Computed values

formula & symmetry & case & theory & computed band gap [eV] \\
\hline
As2 B1 Ga2 P1 & Imm2 & (001) biaxial strain, ε∥ = +3%, ε⊥ = 0 & TASK & 0.84 \\